SevenNet-0 (machine-learned potential) predicts that YPt6B2 (space group P6/mmm) has a formation energy of -0.65 eV/atom.

PET-OMAD-S (machine-learned potential) predicts that InAl5Sb6 (space group R3) (remark: without LO-TO splitting) has a highest zone-center phonon of 312 cm-1.

HSE06 gives YRu2Ga3 (space group P6/mmm, hexagonal) (remark: without LO-TO splitting) a highest zone-center phonon of 293 cm-1.

LC-ωPBE gives Rb2SrCdCl6 (space group Fm-3m, cubic) a computed smallest direct gap of 11.21 eV.

PBEsol gives Cs2Rb2OAt2 (space group I4/mmm, tetragonal) a shear modulus (Hill average) of 4.04 GPa, a Young's modulus (Hill average) of 10.79 GPa, an elastic constant C11 of 23.28 GPa, an elastic constant C12 of 7.24 GPa and an elastic constant C13 of 4.46 GPa.

PBEsol predicts that LiBaAs (space group P63/mmc, hexagonal) has a volume of 26.3 Å³/atom.

HISS gives YScCS (space group P-6m2, hexagonal) (remark: doubtful) a computed smallest direct gap of 1.558 eV.

AM05 predicts that SrAuSb (space group P-6m2, hexagonal) has a formation energy of -0.83 eV/atom.

mBJ predicts that ordered Ga1.5Al0.5PN (space group Pm, monoclinic) has an electron effective mass of 0.26 m_e.

vdW-DF3-opt2 predicts that red copper oxide (Cu2O) (space group Fd-3m, cubic) has a computed band gap of 1.11 eV. In the lab, Cu2O (Pn-3m) shows a band gap of 2.17 eV.

r²SCAN gives NaAgTiF6 (space group P312, trigonal) a volume of 14.6 Å³/atom.

PET-OMat-S (machine-learned potential) gives BaCaZn2Ge2 (space group P-3m1) (remark: without LO-TO splitting) a highest zone-center phonon of 200 cm-1.

LDA predicts that Mg2PtAg (space group Fm-3m, cubic) has a density of states within about 0.2 eV of the Fermi level of 0.307 states/eV per atom and a mean Fermi velocity of 10.56 10⁵ m/s.

r²SCAN-L gives MoAu6Zn (space group P4/mmm) (remark: doubtful: a missing or small moment may come from starting with too little spin, or none) a density of states within about 0.2 eV of the Fermi level of 0.942 states/eV per atom and a largest spin moment on one atom of 0.000 μB.

SG4 predicts that ZrSn2GeO8 (space group I-4, tetragonal) has a computed smallest direct gap of 2.256 eV.

PBEsol+D3 predicts that CsAuAlF6 (space group C2, monoclinic) (remark: doubtful: it includes the strain energy of another functional's geometry) has a formation energy of -2.40 eV/atom.

PBEsol predicts that Ti6N (space group P-31m) has a volume of 15.0 Å³/atom.

SevenNet-0 (machine-learned potential) gives Be2Zn3SSe4 (space group R3m, rhombohedral) a volume of 20.5 Å³/atom.

SCAN+rVV10 predicts that MgCdV2O7 (space group C2, monoclinic) has an energy of mixing from Cd2V2O7 and Mg2V2O7 in the C2/m structure of 0.563 meV/atom.

PBEsol predicts that BaIrSiO6 (space group P312, trigonal) (remark: doubtful; without LO-TO splitting) has a highest zone-center phonon of 735 cm-1.

v2-sregTM gives Cs2WOCl5 (space group I4mm) a density of states within about 0.2 eV of the Fermi level of 0.494 states/eV per atom.

r²SCAN gives ordered Mg0.5Zn0.5O (space group P4/mmm, tetragonal) (-3% uniaxial strain parallel to [110]) a mean lattice thermal conductivity at 300 K of 20.16 W/(m K), a lattice thermal conductivity across the c axis at 300 K of 21.84 W/(m K), a lattice thermal conductivity along the c axis at 300 K of 16.80 W/(m K) and a mean lattice thermal conductivity at 300 K with a single isotope of each element of 20.76 W/(m K).

PBEsol gives ordered Ga0.4Al0.6P0.4Sb0.6 (space group R3m, rhombohedral) (under an applied pressure of 1.5 GPa) a volume of 24.7 Å³/atom.

r²SCAN predicts that AlB2-type hafnium diboride (space group P6/mmm, hexagonal) has a density of states within about 0.4 eV of the Fermi level of 0.097 states/eV per atom, a Drude plasma energy (mean over directions) of 4.833 eV, a Drude plasma energy (in the basal plane) of 4.903 eV, a Drude plasma energy (along c) of 4.690 eV, a resistivity times mean free path, ρλ (mean over directions) of 21.63 10⁻¹⁶ Ω m² and a resistivity times mean free path, ρλ (in the basal plane) of 21.00 10⁻¹⁶ Ω m².